DFT results

PBEsol on HSE06 geometries run on cassiterite (SnO2), Hg_Sn, charge 0, spin 1, about D2h symmetry, nucleus: Sn with 6 O at 2.04 to 2.07 Å, 3.75 Å from the atom with the most spin, mean of 4 alike finished: Voronoi spin population of the atom = 0.002 electrons
rev-vdW-DF2 run on Ru(dmbd)(CO)3 adsorbed on Al-terminated RuAl(100) precovered with 16.1 H per nm², 1.61 nm² cell, dmbd: 2,3-dimethylbutadiene (remark: this method missed its lab check on clean surfaces) finished: binding energy to the surface (negative if bound) = -2.37 eV, change in adsorbate binding energy from the clean surface (positive = weakened, negative = strengthened) = -1.09 eV
r2SCAN run on P substituting for Sc at the Al3Sc(111)/Ta-terminated WC-type TaN(0001) coincidence interface, solute at its lowest-energy site, one per 0.87 nm², with TaN strained -1.6% and -1.6% to fit a 1:4 surface-cell match at 0° rotation (remark: an idealized interface, with no sites tried inside the TaN) finished: smallest P-Ta spacing around the P solute = 2.56 Å, smallest P-Al spacing around the P solute = 2.87 Å, smallest P-N spacing around the P solute = 3.39 Å, site volume of the P solute from Voronoi tessellation = 16.3 Å^3
HSE06 run on rutile GeO2, Hg_Ge, charge +1, spin 1/2, about D2h symmetry, nucleus: Hg with 6 O at 2.00 to 2.08 Å, part of the defect and with the most spin (remark: the isotropic part lacks core polarization) finished: smallest-magnitude principal value of the ¹⁹⁹Hg hyperfine tensor = -774 MHz, middle principal ¹⁹⁹Hg hyperfine interaction constant by absolute value = -1139 MHz, largest-magnitude principal value of the ¹⁹⁹Hg hyperfine tensor = -1249 MHz